With r²SCAN, we obtain for Sr$_3$ZnRu$_2$O$_9$ (P2$_1$/c, no. 14) a formation energy of -2.14 eV per atom.

With r²SCAN, we obtain for SrCu$_3$Zn$_2$ (Cmcm, no. 63) a free-carrier plasma energy without interband screening of 4.50 eV, a lowest of the three principal unscreened plasma energies of 3.40 eV, a lowest plasmon frequency of 10.96 eV, a localised surface plasmon Q factor (−ε$_1$/ε$_2$) for 633 nm light of 1.1, a fraction of incident sunlight absorbed by an opaque specimen of 28 % and a luminous transmittance T$_{lum}$ for a 10 nm thin film of 33 %.

With r²SCAN, we obtain for Cu$_2$ZrTe$_2$Se (C2/m, no. 12) an electron density-of-states effective mass of 1.4 mₑ, an effective conduction band density of states (300 K) of 4e+19 per cm³, an energy distance from the lowest conduction band to the next of 0.44 eV, a hole mass of 0.35 mₑ, a hole density-of-states effective mass of 0.55 mₑ and an effective valence band density of states (300 K) of 1e+19 per cm³.

With r2SCAN+SOC, we obtain for TiVSb (I4/mmm, no. 139) a V orbital magnetic moment (spin quantization axis along c) of -0.017 μ_B and an orbital magnetic moment of vanadium with spins along the a axis of -0.009 μ_B.

Calculations on Pd6ZnAl5 (Immm) with r²SCAN yield a mean Bader basin volume V$_{Bader}$ of Pd of 20.9 Å^3, a mean Bader basin volume V$_{Bader}$ of Zn of 11.4 Å^3 and a mean Bader basin volume V$_{Bader}$ of Al of 6.6 Å^3.

With r²SCAN, we obtain for Ni$_3$RhAs$_8$ (P2/m, no. 10) (remark: metallic, and in good metals electrons carry most of the heat) a B/G of 1.83, a longitudinal acoustic velocity of 5.53 km s⁻¹, a shear wave velocity of 3.11 km s⁻¹, an average elastic wave velocity v$_m$ of 3.46 km s⁻¹, a Debye temperature T$_D$ of 404 K and a glass limit of κ$_{lat}$ of 1.0 W/(m K).

Calculations on Zr$_3$AlC$_2$ MAX phase (P6$_3$/mmc, no. 194) with r²SCAN yield an interband contribution to ε$_2$ at 3 eV of 14 and an interband contribution to ε$_2$ at 5 eV of 9.5.

With r2SCAN+U+rVV10, we obtain for PbMnCl$_6$ (R$\bar{3}$m, no. 166) a Mn-site μ$_{spin}$ magnitude (incl. SOC) of 3.15 μ_B.

Calculations on KGeH$_3$ (Pnma, no. 62) with HSE yield a calculated VBM–CBM gap of 3.74 eV.

With r²SCAN, we obtain for Sr2BiPoO6 (P21/c) an abs. cross section per particle volume (small sphere in water, 400–700 nm) of 3.7 μm²/μm³ and an abs. cross section per particle volume (small sphere in water, 700–1350 nm) of 17 μm²/μm³.

Calculations on Ca$_4$PtAu (C2/c, no. 15) with r²SCAN yield an average volume per atom of 29.0 Å³ per atom.

With r²SCAN, we obtain for RbFeH4 (C2/m) a c-axis hole mass m$_h$,c of 1.9 mₑ.

Calculations on Ba$_4$Sr$_3$ (P6/mmm, no. 191) with r²SCAN yield a volume magnetization μ$_{0M}$ of 0.021 T and a spin polarization at E$_F$ of -22 %.

With r²SCAN, we obtain for Mg8IrAu2 (C2/m) a mean net atomic charge of Mg from Bader analysis of 1.49 e, a mean net atomic charge of Ir from Bader analysis of -5.05 e and a mean net atomic charge of Au from Bader analysis of -3.42 e.

With r2SCAN+rVV10, we obtain for Sr$_2$CaPt (Cmcm, no. 63) an average volume per atom of 35.1 Å³ per atom.

With HSE, we obtain for K5CoO2Se (P4/mmm) a calculated VBM–CBM gap of 2.31 eV.